DFT results

We ran rev-vdW-DF2 on the decomposition of surface-bound CHC(O)CHC(CH)O to surface-bound CHC(O)CC(CH)O and hydrogen adatom on Ir(100) (remark: not checked against measurements) and found that its reaction energy (each species adsorbed separately) is -0.39 eV.
When the reaction CH3C(CH2)NH2* → CH3C(CH)NH2* + H* on Al/Cu-terminated θ-CuAl2(101) is calculated with RPBE//rev-vdW-DF2 (remark: not checked against measurements), the reaction energy (each species adsorbed separately) is 0.14 eV.
We ran r2SCAN+rVV10//rev-vdW-DF2 on the reaction H2* → 2 H* on Si-terminated MnP-type RhSi(011) (axes b < a < c) precovered with 12.6 Si per nm² (in-plane cell area 1.58 nm²) (remark: not checked against measurements; the search may have missed a lower arrangement of the layer) and found that its reaction energy (each species adsorbed separately) is -0.88 eV.
We ran optB88-vdW//rev-vdW-DF2 on the decomposition of surface-bound PF$_2$O to surface-bound PFO and fluorine adatom on Pt(111) (remark: not checked against measurements) and found that its reaction energy (each species adsorbed separately) is 1.09 eV.
We ran r2SCAN+rVV10//rev-vdW-DF2 on the reaction NH3* → NH2* + H* on Ru(0001) precovered with 11.8 F per nm² (1.02 nm² cell) (remark: not checked against measurements) and found that its reaction energy (each species adsorbed separately) is 1.66 eV.
When the reaction Rh(acac)(cod)* + O* → Rh(cyclo[CH2CH2CHCHCH2CHCHCH])(acac)* + OH* on Rh(211) (acac: acetylacetonate, cod: 1,5-cyclooctadiene) is calculated with RPBE//rev-vdW-DF2 (remark: this method puts whole depositions too far uphill; an adsorbate's ring lies on the surface, and has nearly left its metal), the reaction energy (each species adsorbed separately) is -0.98 eV.
When the reaction Ni(CH2CHCH2)(Cp)* + H* → Ni(CH2CHCH2)* + CpH* on Ni/Si-terminated NiSi(010) (axes b < a < c) is calculated with rev-vdW-DF2 (remark: this method puts whole depositions too far uphill), the reaction energy (each species adsorbed separately) is -1.82 eV.
We ran r2SCAN+rVV10//rev-vdW-DF2 on the dissociation of Al(CH$_3$CH(CH$_2$)CH$_3$)Cl$_2$* into Al(CH$_3$CH(CH$_2$)CH$_3$)Cl* and Cl* on Al-terminated Ni$_2$Al$_3$(10$\bar{1}$1) (remark: this method puts whole depositions too far uphill) and found that its reaction energy (each species adsorbed separately) is 0.11 eV.
We ran rev-vdW-DF2 on CH$_3$NH(a) → CH$_2$NH(a) + H(a) on the Al-terminated (100) face of NiAl (remark: not checked against measurements) and found that its reaction energy (each species adsorbed separately) is -0.16 eV.
When the reaction SiCl3* + H* → SiCl2* + HCl(g) (elimination from an adsorbed fragment; the group's Cl leaves with the other site's H) at two bonded surface atoms (Ge-SiCl3 and Ge-H) on otherwise H-saturated Ge(110) (A = 1.36 nm² per surface cell) is calculated with RPBE//r2SCAN+rVV10 (remark: not checked against measurements), the reaction energy (to the separated products, at the best site found) is 1.79 eV.
When the etch step *TaOCl + *Cl → TaOCl2(g) (the Ta is an adatom, and takes Cl from the terrace) on Ta(110) with 0.8 Cl/nm² on the terrace (surface area of 1.23 nm² per cell) is calculated with rev-vdW-DF2//r2SCAN+rVV10 (remark: not checked against measurements; the open-shell product is less sure), the reaction energy (to the separated products) is 5.28 eV, the desorption energy of the gaseous product is 4.68 eV and the desorption energy of the gaseous product (from its lowest adsorbed form found) is 4.86 eV.
We ran optB88-vdW//rev-vdW-DF2 on the reaction AlH3(N(CH3)3)* → AlH2(N(CH3)3)* + H* on Al/Cu-terminated η2-CuAl(001) (axes b < c < a) (remark: this method puts whole depositions too far uphill) and found that its reaction energy (each species adsorbed separately) is 0.20 eV.
We ran r2SCAN+rVV10//rev-vdW-DF2 on the reaction Ti(CH3CH(CH3)O)* → TiO* + CH3CHCH3* on N/Ti-terminated TiN(100) (remark: this method puts whole depositions too far uphill) and found that its reaction energy (each species adsorbed separately) is -0.68 eV.
We ran r2SCAN+rVV10//rev-vdW-DF2 on cyclo[CCHCHCHCHCH](ads) → cyclo[CCCHCHCHCH](ads) + H(ads) over Si-terminated Mo$_5$Si$_3$ (110) (remark: not checked against measurements) and found that its reaction energy (each species adsorbed separately) is -0.67 eV.
When the reaction Ti(CH3)2Cp2* → Ti(CH3)2(Cp)* + (Cp)* on Si-terminated C49-TiSi2(021) (axes a < c < b) is calculated with rev-vdW-DF2 (remark: this method puts whole depositions too far uphill), the reaction energy (each species adsorbed separately) is -0.01 eV.
We ran RPBE//rev-vdW-DF2 on the reaction Al(C₂H₅)Cl₂* → AlCl₂* + C₂H₅* on Al-terminated D0₂₃-ZrAl₃(110) (remark: this method puts whole depositions too far uphill) and found that its reaction energy (each species adsorbed separately) is 0.18 eV.